First-principles data

We ran HSE on the V_Al^0 defect (next to 8 Al and 4 Cu) in Al7Cu (P1, No. 1) (periodic cell with 32 atoms) and found that its density of electronic states g(E) within roughly 0.4 eV on either side of the Fermi level is 0.298 states/eV per atom.

When the Pb_Sb defect in NPtSbSr2 (P4/mmm, No. 123) (on 1 of 6 sublattice sites) is calculated with r²SCAN+SOC, the density of electronic states g(E) within roughly 0.4 eV on either side of the Fermi level is 0.293 states/eV per atom.